Relaxed structures from a DFT study of interstitial Pd in HfZrO4 (P21)

They can include metastable forms and reference structures, such as a clean host or a free molecule. Learned potentials proposed many of the starting structures, and made any amorphous part.

A periodic cell (Hf16O64PdZr16, charge -4), relaxed in HSE06 with forces of up to 0.13 eV/Å left:
97
Lattice="-0.0046 0 10.5321 10.0993 0 5.2652 -0.0023 10.1551 5.266" pbc="T T T"
Pd 1.787 0.456 2.443
Zr 1.14 2.908 2.472
O 2.825 3.403 3.45
O 5.26 1.325 3.923
O 0.183 1.381 3.886
O 0.158 6.393 3.899
O 0.105 3.912 4.161
O 7.848 0.7 4.599
O 2.893 5.732 4.649
O 2.917 0.709 4.681
Hf 3.838 2.562 5.13
Hf 1.157 0.019 5.423
Hf 6.189 0.056 5.516
Hf 1.171 5.133 5.564
O 1.91 7.907 5.804
O 7.157 3.245 6
O 2.157 3.204 6.052
O 4.824 1.338 6.546
O 9.855 1.382 6.523
O 4.859 6.398 6.504
O 4.847 3.874 6.731
O 2.114 0.536 7.249
O 7.191 5.803 7.219
O 7.184 0.733 7.251
O 2.128 5.758 7.279
Zr 1.203 7.769 7.714
Zr 6.173 2.57 7.792
Zr 6.241 7.617 7.767
Zr 1.281 2.459 7.914
Zr 8.983 0.056 8.031
Zr 8.871 5.142 8.137
Zr 3.852 5.197 8.12
Zr 4.036 10.09 8.069
O 3.112 8.081 8.534
O 7.897 3.294 8.636
O 2.895 3.489 8.622
O 7.943 8.309 8.614
O 5.106 1.285 9.17
O 0.174 6.4 9.154
O 5.288 6.367 9.198
O 0.182 3.823 9.384
O 5.226 3.818 9.398
O 0.083 8.927 9.369
O 5.314 8.908 9.373
O 2.288 1.455 9.568
O 7.88 0.78 9.832
O 2.887 5.838 9.933
O 7.877 5.823 9.877
Hf 3.739 2.583 10.442
Hf 8.928 2.567 10.424
Hf 3.878 7.64 10.393
Hf 8.93 7.659 10.385
Hf 6.193 0.028 10.674
Hf 1.115 5.195 10.689
Hf 6.196 5.087 10.758
O 2.11 8.303 11.143
O 7.164 8.324 11.234
O 7.226 3.295 11.279
O 2.161 3.508 11.314
O 4.905 1.31 11.733
O 9.918 1.286 11.733
O 4.843 6.378 11.786
O 9.826 6.352 11.803
O 9.728 8.91 11.816
O 9.916 3.815 12.032
O 4.833 3.854 12.028
O 4.817 8.946 11.964
O 7.194 0.755 12.467
O 2.047 5.773 12.52
O 7.193 5.769 12.514
Zr 6.195 2.587 13.033
Zr 1.132 7.641 12.979
Zr 6.239 7.642 13.001
Zr 8.868 0.014 13.298
Zr 8.932 5.097 13.36
Zr 3.809 5.166 13.393
Zr 3.814 10.072 13.46
O 2.993 8.014 13.673
O 7.953 8.313 13.841
O 7.867 3.302 13.917
O 10.028 1.324 14.31
O 5.226 6.364 14.437
O 0.205 8.911 14.493
O 5.412 8.861 14.509
O 5.202 3.843 14.621
O 7.891 5.815 15.141
O 3.305 9.651 15.434
Hf 3.824 7.653 15.61
Hf 8.881 7.653 15.626
Hf 8.882 2.534 15.66
Hf 1.349 10.047 15.871
Hf 6.181 5.087 15.989
O 7.258 8.393 16.54
O 9.856 6.435 17.052
O 9.764 3.951 17.169
O 4.964 8.878 17.219
O 9.884 8.93 17.184

A periodic cell (Hf16O64PdZr16, charge +4), relaxed in DD-RSH-CAM:
97
Lattice="-0.0046 0 10.5321 10.0993 0 5.2652 -0.0023 10.1551 5.266" pbc="T T T"
Zr 1.153 2.511 2.494
Zr 3.877 0.007 2.653
O 2.742 3.178 3.495
O 5.13 1.277 3.747
O 0.15 1.243 3.774
O 0.223 6.325 3.816
O 0.126 3.789 4.106
O 2.743 0.623 4.307
O 4.96 3.765 4.652
O 2.729 5.993 4.704
Hf 3.65 2.216 5.215
Hf 1.103 5.077 5.505
O 2.272 8.482 6.029
O 7.395 3.284 6.096
O 2.272 3.436 6.064
O 5.008 1.218 6.395
O 9.976 1.256 6.425
O 4.885 6.333 6.442
O 2.413 0.95 6.851
O 7.369 0.688 7.023
O 5.218 3.861 7.221
O 7.345 5.937 7.17
O 2.158 5.83 7.264
Zr 1.202 2.528 7.69
Zr 1.201 7.592 7.711
Zr 6.24 7.615 7.712
Zr 6.45 2.357 7.764
Zr 3.864 5.031 8.052
Zr 8.951 5.099 8.078
O 2.81 3.23 8.643
O 2.872 8.354 8.573
O 7.905 8.421 8.624
O 7.752 3.503 8.802
O 0.164 1.236 9.028
O 5.12 1.323 9.026
O 5.171 6.362 9.006
O 0.156 6.324 9.11
O 5.255 8.932 9.225
O 0.11 3.771 9.342
O 0.155 8.847 9.304
O 2.72 0.598 9.523
O 7.786 0.92 9.597
O 7.962 5.932 9.766
O 4.806 3.98 9.946
O 2.758 5.867 9.912
Hf 3.644 2.156 10.314
Hf 8.949 7.644 10.334
Hf 3.931 7.744 10.259
Hf 8.919 2.52 10.376
Hf 6.284 0.001 10.623
Hf 0.952 5.07 10.639
Hf 6.303 10.105 10.608
Hf 6.481 5.049 10.682
Hf 1.156 10.063 10.651
O 2.331 3.497 11.212
O 7.293 8.369 11.243
O 7.289 3.316 11.332
Pd 3.704 4.887 11.273
O 2.276 8.405 11.271
O 4.957 6.348 11.493
O 4.97 1.3 11.637
O 9.973 1.23 11.655
O 9.905 6.364 11.737
O 4.925 8.832 11.862
O 9.963 8.883 11.907
O 9.914 3.786 11.993
O 2.403 1.04 12.076
O 7.333 0.799 12.311
O 7.267 5.863 12.414
O 4.959 3.97 12.48
O 2.397 5.699 12.497
Zr 6.306 2.432 13.024
Zr 1.254 7.606 13.021
Zr 6.259 7.597 13.004
Zr 3.909 10.096 13.177
Zr 8.95 10.088 13.277
Zr 8.872 5.071 13.35
O 2.924 8.328 13.841
O 7.895 8.365 13.892
O 7.792 3.37 13.975
Zr 3.826 4.917 13.964
O 5.248 6.338 14.412
O 0.217 8.855 14.54
O 5.264 8.928 14.517
O 7.849 0.821 14.924
O 7.908 5.826 15.105
Hf 8.9 2.468 15.592
Hf 8.892 7.585 15.636
Hf 3.925 7.679 15.642
Hf 1.134 10.098 15.912
Hf 6.301 5.009 16.138
O 7.312 8.464 16.512
O 9.98 6.361 17.021
O 4.918 8.904 17.143
O 9.995 3.804 17.25
O 10.003 8.858 17.215
Zr 8.935 10.113 18.515

A periodic cell (Hf16O64PdZr16, charge +3, net moment 1 μB), relaxed in DD-RSH-CAM with forces of up to 0.13 eV/Å left:
97
Lattice="-0.0046 0 10.5321 10.0993 0 5.2652 -0.0023 10.1551 5.266" pbc="T T T"
O 2.283 0.891 1.774
Zr 1.184 2.532 2.507
Zr 3.874 0.035 2.735
O 2.817 3.248 3.446
O 0.185 1.273 3.809
O 5.201 1.275 3.794
O 0.213 6.34 3.836
O 0.15 3.807 4.092
O 2.842 0.712 4.481
O 2.803 5.899 4.688
Hf 3.828 2.42 5.187
Hf 1.127 5.068 5.489
O 2.23 3.343 6.021
O 7.329 3.301 6.045
O 2.227 8.414 6.011
O 4.935 1.199 6.418
O 4.889 6.332 6.433
O 9.951 1.278 6.459
O 4.973 3.762 6.867
O 2.254 0.786 7.087
O 7.307 0.752 7.116
O 2.172 5.831 7.24
O 7.274 5.855 7.197
Zr 1.187 2.518 7.71
Zr 6.332 2.46 7.728
Zr 1.192 7.621 7.723
Zr 6.241 7.616 7.728
Zr 3.87 5.042 7.992
Zr 8.94 5.094 8.075
O 2.841 3.236 8.591
O 2.855 8.407 8.599
O 7.918 8.386 8.623
O 7.823 3.397 8.718
O 5.182 1.251 9.014
O 5.134 6.371 9.001
O 0.175 1.255 9.083
O 0.154 6.35 9.119
O 0.129 3.796 9.344
O 0.17 8.885 9.317
O 5.263 8.925 9.276
O 5.065 3.85 9.605
O 2.808 0.603 9.683
O 7.877 0.811 9.737
O 2.72 5.89 9.834
O 7.95 5.897 9.785
Hf 3.784 2.251 10.226
Hf 8.954 7.643 10.348
Hf 3.912 7.737 10.276
Hf 8.938 2.517 10.373
Hf 6.445 5.022 10.689
Hf 0.961 5.095 10.667
Hf 1.192 10.119 10.682
Hf 6.288 10.122 10.658
Pd 3.701 4.855 11.143
O 2.311 3.407 11.163
O 7.307 3.3 11.315
O 2.253 8.388 11.273
O 7.3 8.386 11.261
O 4.931 6.347 11.514
O 4.93 1.31 11.667
O 9.949 1.254 11.694
O 9.917 6.365 11.742
O 4.924 8.823 11.904
O 9.95 8.899 11.936
O 9.928 3.804 11.982
O 4.987 3.946 12.296
O 7.277 0.765 12.403
O 7.264 5.856 12.432
O 2.231 5.721 12.485
Zr 6.28 2.488 13.049
Zr 1.211 7.624 13.014
Zr 6.286 7.613 13.013
Zr 3.874 10.062 13.218
Zr 8.9 5.078 13.338
Zr 8.943 10.148 13.308
Zr 3.834 5.019 13.757
O 7.858 3.334 13.94
O 2.908 8.284 13.861
O 7.905 8.385 13.893
O 5.257 6.353 14.4
O 0.207 8.878 14.568
O 5.25 8.9 14.568
O 5.135 3.788 14.858
O 7.892 0.782 15.016
O 7.914 5.848 15.09
Hf 8.909 2.493 15.619
Hf 8.909 7.635 15.63
Hf 3.907 7.673 15.665
Hf 6.269 10.145 15.937
Hf 6.293 5.062 16.034
Hf 1.144 10.124 15.958
O 7.273 8.408 16.52
O 9.911 6.372 17.025
O 9.977 3.809 17.242
O 4.891 8.906 17.195
O 9.968 8.879 17.213
Zr 8.93 10.136 18.554

A periodic cell (Hf16O64PdZr16, charge +2), relaxed in DD-RSH-CAM with forces of up to 0.19 eV/Å left:
97
Lattice="-0.0046 0 10.5321 10.0993 0 5.2652 -0.0023 10.1551 5.266" pbc="T T T"
O 2.246 0.841 1.827
Zr 1.189 2.535 2.488
Zr 3.872 0.029 2.746
O 2.834 3.262 3.404
O 0.192 1.28 3.805
O 5.208 1.275 3.79
O 0.163 6.36 3.871
O 0.181 3.819 4.081
O 2.852 0.724 4.502
O 2.817 5.875 4.669
Hf 3.855 2.466 5.155
Hf 1.13 5.073 5.479
O 2.214 3.324 5.997
O 7.297 3.304 6.011
O 2.218 8.408 6.005
O 4.92 1.219 6.416
O 9.95 1.285 6.447
O 4.886 6.339 6.43
O 4.913 3.777 6.744
O 2.233 0.776 7.119
O 7.29 0.751 7.135
O 2.179 5.836 7.223
O 7.237 5.812 7.199
Zr 1.191 2.527 7.712
Zr 6.285 2.52 7.73
Zr 1.184 7.629 7.728
Zr 6.24 7.602 7.733
Zr 8.932 0.011 8.037
Zr 3.877 5.043 7.97
Zr 8.93 5.084 8.069
O 2.878 3.262 8.568
O 7.931 3.309 8.638
O 2.853 8.404 8.601
O 7.913 8.371 8.617
O 5.205 1.185 9
O 5.134 6.337 9.021
O 0.171 1.27 9.08
O 0.141 6.364 9.12
O 5.306 3.705 9.339
O 0.14 3.815 9.342
O 0.173 8.894 9.316
O 5.257 8.912 9.293
O 2.823 0.66 9.713
O 7.904 0.77 9.774
O 2.695 5.92 9.82
O 7.919 5.869 9.781
Hf 3.877 2.307 10.177
Hf 3.895 7.725 10.288
Hf 8.952 2.517 10.352
Hf 8.942 7.636 10.352
Hf 6.389 4.994 10.652
Hf 0.972 5.118 10.694
Hf 1.194 10.131 10.687
Hf 6.28 10.136 10.675
O 2.315 3.375 11.141
Pd 3.692 4.831 11.091
O 7.313 3.284 11.275
O 2.25 8.402 11.277
O 7.283 8.383 11.257
O 4.902 6.332 11.538
O 4.923 1.295 11.656
O 9.954 1.265 11.702
O 9.912 6.366 11.751
O 4.915 8.825 11.919
O 9.944 8.903 11.943
O 9.934 3.811 11.974
O 4.995 3.9 12.192
O 7.265 0.746 12.413
O 7.254 5.839 12.411
O 2.073 5.795 12.566
Zr 6.274 2.494 13.03
Zr 1.192 7.602 13.02
Zr 6.286 7.597 13.002
Zr 3.86 10.056 13.232
Zr 8.899 5.084 13.329
Zr 3.795 5.053 13.652
O 7.875 3.321 13.911
O 2.882 8.305 13.883
O 7.898 8.386 13.882
O 5.226 6.347 14.373
O 0.18 8.895 14.589
O 5.24 8.87 14.581
O 5.159 3.799 14.751
O 7.893 0.779 15.028
O 7.888 5.858 15.063
Hf 8.907 2.51 15.615
Hf 8.904 7.646 15.619
Hf 3.896 7.661 15.661
Hf 6.264 10.127 15.935
Hf 6.265 5.066 15.989
Hf 1.156 10.139 15.956
O 7.252 8.376 16.52
O 9.842 6.371 17.013
O 9.971 3.807 17.225
O 4.886 8.896 17.209
O 9.947 8.885 17.205
Zr 8.929 10.139 18.561

A periodic cell (Hf16O64PdZr16, charge +1, net moment 1 μB), relaxed in DD-RSH-CAM with forces of up to 0.12 eV/Å left:
97
Lattice="-0.0046 0 10.5321 10.0993 0 5.2652 -0.0023 10.1551 5.266" pbc="T T T"
O 2.227 0.783 1.862
Zr 1.201 2.546 2.453
Zr 3.875 0.027 2.763
O 2.861 3.276 3.371
O 0.191 1.268 3.806
O 5.219 1.275 3.805
O 0.163 6.356 3.851
O 0.192 3.815 4.061
O 2.857 0.745 4.521
O 2.842 5.862 4.615
Hf 3.862 2.492 5.138
Hf 1.157 5.074 5.446
O 2.215 3.315 5.987
O 7.278 3.297 6.004
O 2.219 8.384 6.001
O 4.913 1.253 6.426
O 9.936 1.273 6.451
O 4.881 6.348 6.453
O 4.904 3.798 6.742
O 2.221 0.776 7.135
O 7.278 0.752 7.149
O 2.197 5.826 7.171
O 7.235 5.818 7.203
Zr 1.185 2.532 7.713
Zr 6.272 2.528 7.736
Zr 1.212 7.603 7.749
Zr 6.239 7.609 7.744
Zr 8.93 0 8.044
Zr 3.872 5.054 7.999
Zr 8.921 5.08 8.07
O 2.87 3.275 8.58
O 7.94 3.296 8.625
O 2.864 8.43 8.606
O 7.916 8.364 8.618
O 5.194 1.193 9.017
O 0.172 1.272 9.086
O 5.147 6.331 9.062
O 0.105 6.356 9.096
O 5.314 3.703 9.344
O 0.148 3.816 9.328
O 0.18 8.881 9.335
O 5.255 8.9 9.31
O 2.823 0.652 9.733
O 2.63 6.021 9.716
O 7.9 0.769 9.782
O 7.91 5.858 9.795
Hf 3.857 2.318 10.208
Hf 8.959 2.52 10.341
Hf 3.893 7.695 10.312
Hf 8.937 7.621 10.366
Hf 6.348 5.01 10.695
Hf 0.992 5.113 10.677
Hf 1.193 10.14 10.684
Hf 6.271 10.153 10.685
Pd 3.635 4.797 11.012
O 2.188 3.215 11.166
O 7.339 3.296 11.273
O 2.254 8.416 11.281
O 7.29 8.402 11.258
O 4.938 6.396 11.646
O 4.914 1.291 11.667
O 9.95 1.268 11.705
O 9.934 6.355 11.73
O 4.914 8.878 11.924
O 9.948 3.813 11.96
O 9.959 8.886 11.969
O 5.069 3.891 12.172
O 7.266 0.73 12.413
O 7.277 5.861 12.42
O 2.096 5.799 12.525
Zr 6.29 2.495 13.033
Zr 1.196 7.599 13.009
Zr 6.256 7.611 12.987
Zr 3.853 10.074 13.245
Zr 8.899 5.077 13.311
Zr 3.854 5.064 13.561
O 7.895 3.313 13.91
O 2.88 8.309 13.877
O 7.899 8.385 13.891
O 5.247 6.351 14.392
O 0.174 8.89 14.603
O 5.231 8.871 14.586
O 5.179 3.808 14.731
O 7.891 0.783 15.034
O 7.89 5.84 15.076
Hf 8.912 2.517 15.624
Hf 8.894 7.637 15.612
Hf 3.889 7.644 15.652
Hf 6.259 10.125 15.94
Hf 6.256 5.071 15.993
Hf 1.156 10.13 15.974
O 7.245 8.368 16.524
O 9.861 6.371 16.994
O 9.931 3.82 17.211
O 4.888 8.896 17.217
O 9.948 8.887 17.216
Zr 8.931 10.138 18.574

A periodic cell (Hf16O64PdZr16), relaxed in DD-RSH-CAM with forces of up to 0.14 eV/Å left:
97
Lattice="-0.0046 0 10.5321 10.0993 0 5.2652 -0.0023 10.1551 5.266" pbc="T T T"
O 2.086 0.499 2.051
Zr 1.209 2.495 2.47
O 2.868 3.288 3.336
O 0.171 1.296 3.848
O 5.223 1.28 3.821
O 0.157 6.382 3.855
O 0.17 3.845 4.077
O 2.858 0.772 4.56
O 2.864 5.835 4.596
Hf 3.866 2.535 5.118
Hf 1.177 0.028 5.429
Hf 6.26 0.016 5.419
Hf 1.169 5.096 5.442
O 2.194 3.312 5.974
O 7.289 3.322 6.005
O 2.18 8.329 5.963
O 4.897 1.275 6.421
O 9.856 1.286 6.502
O 4.864 6.357 6.489
O 4.89 3.818 6.732
O 7.245 0.75 7.16
O 2.187 0.773 7.173
O 2.179 5.811 7.194
O 7.212 5.817 7.224
Zr 6.256 2.544 7.724
Zr 1.169 2.566 7.715
Zr 1.221 7.661 7.721
Zr 6.223 7.605 7.771
Zr 8.92 0.028 8.051
Zr 3.85 5.054 8.066
Zr 8.908 5.091 8.099
Zr 3.865 10.145 8.077
O 2.87 3.232 8.57
O 7.949 3.277 8.602
O 2.89 8.368 8.626
O 7.909 8.385 8.626
O 5.228 1.174 8.996
O 0.182 1.319 9.124
O 5.166 6.315 9.129
O 0.085 6.436 9.082
O 5.289 3.724 9.336
O 0.169 3.883 9.332
O 0.174 8.924 9.335
O 5.235 8.884 9.336
O 2.901 0.485 9.749
O 2.68 6.01 9.737
O 7.897 0.764 9.808
O 7.885 5.843 9.821
Hf 3.878 2.232 10.179
Hf 8.935 2.555 10.358
Hf 3.861 7.637 10.366
Hf 8.927 7.633 10.373
Hf 0.907 5.287 10.632
Hf 6.22 5.037 10.72
Hf 1.178 0.042 10.751
Pd 3.172 4.398 11.109
O 2.132 2.523 11.192
O 7.306 3.305 11.26
O 2.225 8.448 11.277
O 7.273 8.405 11.256
O 4.896 1.271 11.691
O 9.931 1.311 11.734
O 4.875 6.385 11.745
O 9.929 6.374 11.731
O 4.911 8.883 11.923
O 9.932 3.845 11.962
O 9.928 8.904 11.956
O 5.091 3.912 12.157
O 7.259 0.735 12.428
O 7.254 5.877 12.433
O 2.099 5.895 12.482
Zr 6.283 2.526 13.039
Zr 6.231 7.627 12.992
Zr 1.173 7.653 13.023
Zr 3.839 10.059 13.229
Zr 8.928 0.022 13.34
Zr 8.879 5.11 13.294
Zr 3.883 5.117 13.456
O 2.908 8.261 13.843
O 7.918 3.323 13.903
O 7.887 8.404 13.894
O 5.263 6.362 14.413
O 0.175 8.933 14.619
O 5.237 8.865 14.592
O 5.2 3.826 14.703
O 7.892 0.816 15.055
O 7.906 5.853 15.099
Hf 8.943 2.568 15.638
Hf 3.879 7.636 15.647
Hf 8.862 7.705 15.61
Hf 6.238 5.093 15.998
Hf 6.249 10.125 15.958
O 7.216 8.367 16.541
O 9.801 6.458 17.029
O 10.013 3.879 17.194
O 4.874 8.888 17.233
O 9.925 8.946 17.217

A periodic cell (Hf16O64PdZr16, charge -1, net moment 1 μB), relaxed in DD-RSH-CAM with forces of up to 0.13 eV/Å left:
97
Lattice="-0.0046 0 10.5321 10.0993 0 5.2652 -0.0023 10.1551 5.266" pbc="T T T"
O 2.139 0.792 1.914
Zr 1.107 2.59 2.444
O 2.821 3.244 3.296
O 5.171 1.194 3.729
O 0.09 1.338 3.805
O 0.064 6.465 3.814
O 0.135 3.912 4.045
O 2.915 0.361 4.463
O 7.857 0.79 4.524
Hf 3.742 2.19 4.891
Hf 6.198 0.003 5.406
Hf 0.902 5.299 5.388
Hf 1.153 0.098 5.481
O 1.818 2.17 5.67
Pd 3.171 4.331 5.889
O 7.278 3.303 5.975
O 2.191 8.478 5.995
O 4.825 1.304 6.419
O 9.889 1.339 6.44
O 4.861 6.401 6.446
O 5.132 3.969 6.939
O 7.205 0.744 7.142
O 2.054 5.947 7.207
O 7.242 5.9 7.153
O 2.05 0.481 7.355
Zr 1.209 2.51 7.605
Zr 6.2 7.627 7.713
Zr 1.134 7.686 7.742
Zr 6.257 2.539 7.774
Zr 3.805 10.053 7.932
Zr 8.86 5.145 8.033
Zr 8.88 0.035 8.05
Zr 3.822 5.093 8.189
O 2.899 8.23 8.538
O 2.838 3.229 8.617
O 7.876 3.358 8.634
O 7.865 8.406 8.609
O 0.148 1.347 9.086
O 5.188 1.292 9.088
O 0.122 6.42 9.121
O 5.23 6.363 9.128
O 0.119 3.898 9.328
O 5.224 8.872 9.301
O 0.141 8.97 9.333
O 5.147 3.83 9.462
O 2.848 0.747 9.85
O 7.834 0.839 9.769
O 7.871 5.872 9.83
O 2.82 5.835 9.862
Hf 8.834 7.725 10.33
Hf 3.812 2.538 10.393
Hf 8.913 2.589 10.358
Hf 3.843 7.656 10.354
Hf 6.219 0.033 10.682
Hf 1.134 0.062 10.675
Hf 1.122 5.12 10.701
Hf 6.199 5.105 10.722
O 2.138 3.324 11.234
O 2.142 8.325 11.217
O 7.238 3.325 11.258
O 7.183 8.396 11.255
O 4.848 1.283 11.691
O 4.823 6.377 11.736
O 9.731 1.282 11.78
O 9.761 6.481 11.769
O 9.954 3.892 11.897
O 4.841 8.912 11.946
O 9.882 8.974 11.922
O 4.846 3.832 12.008
O 7.174 0.752 12.436
O 2.134 5.816 12.461
O 7.17 5.835 12.477
Zr 6.204 2.559 12.998
Zr 6.181 7.621 13.015
Zr 1.187 7.685 12.97
Zr 8.88 0.055 13.309
Zr 3.808 5.07 13.34
Zr 3.837 10.154 13.349
Zr 8.876 5.123 13.36
O 7.892 3.312 13.856
O 2.868 8.36 13.877
O 7.872 8.394 13.875
O 5.135 6.332 14.373
O 5.22 3.74 14.613
O 5.205 8.893 14.588
O 0.138 8.959 14.587
O 2.66 6.002 15.005
O 7.854 5.867 15.079
Hf 8.909 2.586 15.59
Hf 3.823 7.64 15.626
Hf 8.9 7.665 15.631
Hf 6.189 5.038 15.976
O 7.243 8.429 16.507
O 9.893 6.4 16.992
O 9.882 3.871 17.215
O 4.878 8.886 17.169
O 9.899 8.928 17.21

A periodic cell (Hf16O64PdZr16, charge -2), relaxed in DD-RSH-CAM with forces of up to 0.14 eV/Å left:
97
Lattice="-0.0046 0 10.5321 10.0993 0 5.2652 -0.0023 10.1551 5.266" pbc="T T T"
Zr 1.078 2.759 2.478
Pd 1.808 0.299 2.571
O 2.818 3.281 3.41
O 5.273 1.332 3.92
O 0.111 1.356 3.878
O 0.137 6.372 3.879
O 0.127 3.868 4.124
O 7.842 0.723 4.592
O 2.859 5.709 4.618
O 2.901 0.723 4.663
Hf 3.831 2.56 5.142
Hf 1.165 0.016 5.494
Hf 6.204 0.044 5.524
Hf 1.167 5.077 5.537
O 1.951 7.968 5.863
O 7.183 3.283 6.009
O 2.161 3.214 6.07
O 4.854 1.338 6.529
O 9.893 1.37 6.492
O 4.866 6.405 6.467
O 4.857 3.875 6.729
O 7.204 0.772 7.242
O 7.209 5.819 7.192
O 2.141 0.592 7.278
O 2.129 5.775 7.258
Zr 1.178 7.639 7.7
Zr 6.279 7.595 7.744
Zr 6.182 2.586 7.773
Zr 1.27 2.459 7.938
Zr 8.917 0.039 8.046
Zr 8.866 5.126 8.126
Zr 3.863 5.19 8.087
Zr 4.161 10.126 8.091
O 2.871 3.517 8.641
O 2.968 8.243 8.564
O 7.928 8.341 8.636
O 7.881 3.318 8.655
O 0.156 6.37 9.122
O 5.24 6.394 9.146
O 5.098 1.302 9.172
O 0.169 8.947 9.331
O 0.154 3.805 9.407
O 5.219 3.848 9.371
O 5.278 8.911 9.386
O 2.271 1.494 9.65
O 7.85 0.783 9.834
O 7.862 5.867 9.85
O 2.856 5.876 9.892
Hf 3.782 2.643 10.39
Hf 8.909 2.553 10.428
Hf 3.847 7.647 10.39
Hf 8.94 7.659 10.396
Hf 6.175 0.025 10.683
Hf 1.141 5.14 10.703
Hf 6.204 5.113 10.74
O 2.131 8.341 11.199
O 7.225 3.32 11.284
O 7.215 8.372 11.267
O 2.185 3.453 11.371
O 9.914 1.281 11.741
O 4.827 1.325 11.769
O 9.854 6.338 11.779
O 4.854 6.389 11.751
O 9.826 8.908 11.893
O 9.915 3.807 12.032
O 4.852 3.867 12
O 4.85 8.935 11.986
O 7.171 0.783 12.464
O 2.074 5.776 12.498
O 7.213 5.8 12.485
Zr 6.201 2.611 13.023
Zr 1.134 7.604 12.987
Zr 6.237 7.623 13.01
Zr 8.843 0.006 13.296
Zr 3.791 5.115 13.373
Zr 8.911 5.076 13.355
Zr 3.83 10.052 13.454
O 2.967 8.032 13.683
O 7.848 3.327 13.927
O 7.96 8.358 13.854
O 10.031 1.295 14.306
O 5.187 6.348 14.39
O 5.414 8.845 14.527
O 0.196 8.897 14.532
O 5.176 3.836 14.621
O 7.866 5.866 15.109
O 3.301 9.66 15.413
Hf 3.803 7.647 15.586
Hf 8.906 7.658 15.611
Hf 8.869 2.515 15.654
Hf 1.335 10.075 15.837
Hf 6.182 5.093 15.961
O 7.291 8.42 16.54
O 9.883 6.412 17.008
O 9.823 3.919 17.23
O 9.9 8.921 17.203
O 4.989 8.888 17.254

A periodic cell (Hf16O64PdZr16, charge -3, net moment 1 μB), relaxed in DD-RSH-CAM with forces of up to 0.20 eV/Å left:
97
Lattice="-0.0046 0 10.5321 10.0993 0 5.2652 -0.0023 10.1551 5.266" pbc="T T T"
Pd 1.776 0.363 2.473
Zr 1.108 2.829 2.488
O 2.818 3.343 3.434
O 5.254 1.322 3.909
O 0.137 1.364 3.88
O 0.138 6.378 3.877
O 0.111 3.886 4.151
O 7.836 0.728 4.59
O 2.87 5.725 4.62
O 2.897 0.719 4.661
Hf 3.835 2.554 5.138
Hf 1.161 0.015 5.464
Hf 6.2 0.042 5.518
Hf 1.174 5.102 5.555
O 1.926 7.939 5.814
O 7.182 3.277 6.014
O 2.168 3.214 6.068
O 4.853 1.338 6.523
O 9.877 1.379 6.51
O 4.871 6.402 6.475
O 4.863 3.873 6.743
O 7.2 0.761 7.243
O 7.212 5.826 7.198
O 2.137 0.579 7.261
O 2.148 5.779 7.255
Zr 1.197 7.71 7.699
Zr 6.182 2.575 7.782
Zr 6.26 7.603 7.756
Zr 1.277 2.455 7.93
Zr 8.944 0.044 8.038
Zr 8.864 5.13 8.131
Zr 3.856 5.191 8.102
Zr 4.086 10.098 8.09
O 2.873 3.51 8.639
O 3.057 8.151 8.563
O 7.921 8.34 8.633
O 7.88 3.317 8.653
O 0.163 6.382 9.135
O 5.096 1.292 9.162
O 5.263 6.376 9.164
O 0.161 3.81 9.406
O 5.217 3.828 9.394
O 0.118 8.942 9.361
O 5.286 8.911 9.389
O 2.28 1.474 9.615
O 7.852 0.792 9.828
O 2.871 5.853 9.911
O 7.863 5.854 9.857
Hf 3.766 2.618 10.41
Hf 8.915 2.554 10.43
Hf 3.859 7.635 10.395
Hf 8.933 7.655 10.394
Hf 6.179 0.023 10.682
Hf 1.132 5.161 10.694
Hf 6.205 5.097 10.751
O 2.123 8.33 11.178
O 7.234 3.316 11.289
O 7.189 8.354 11.254
O 2.181 3.475 11.355
O 4.86 1.313 11.748
O 9.921 1.282 11.735
O 9.849 6.341 11.783
O 4.858 6.377 11.765
O 9.765 8.909 11.851
O 9.926 3.81 12.044
O 4.854 3.855 12.023
O 4.843 8.937 11.986
O 7.189 0.782 12.46
O 2.071 5.782 12.502
O 7.216 5.796 12.493
Zr 6.202 2.593 13.032
Zr 1.131 7.614 12.982
Zr 6.241 7.628 13.008
Zr 8.851 0.006 13.297
Zr 3.799 5.13 13.38
Zr 8.925 5.086 13.357
Zr 3.823 10.054 13.454
O 2.969 8.037 13.679
O 7.851 3.326 13.928
O 7.949 8.349 13.851
O 10.029 1.303 14.305
O 5.197 6.351 14.401
O 5.41 8.844 14.525
O 0.187 8.897 14.513
O 5.183 3.834 14.633
O 7.87 5.853 15.117
O 3.308 9.655 15.421
Hf 3.807 7.645 15.592
Hf 8.894 7.655 15.616
Hf 8.876 2.52 15.66
Hf 1.343 10.045 15.83
Hf 6.184 5.088 15.973
O 7.282 8.42 16.546
O 9.879 6.423 17.019
O 9.806 3.937 17.213
O 4.979 8.886 17.247
O 9.897 8.925 17.205
